Simulation summary

| Crystal | Symmetry | Functional | Wavelength at the reflectance minimum [nm] | Minimum reflectance of the dip [%] |
|---|---|---|---|---|
| Hf2Si | I4/mcm | r²SCAN | 460 | 44 |
| Ca3YHf2As6 | C2/m | r²SCAN | 410 | 26 |
| TiPtZnAl | F-43m | r²SCAN | 460 | 38 |
| ZrIr2Zn | P4/mmm | r²SCAN | 470 | 52 |
| TiZnSn | Cmmm | r²SCAN | 400 | 44 |
| Sc4Ni2Pt | R-3m | r²SCAN | 390 | 38 |
| Sc8P3NS3 | R-3m | r²SCAN | 610 | 24 |
| SrMg2RhZn | P4/mmm | r²SCAN | 420 | 38 |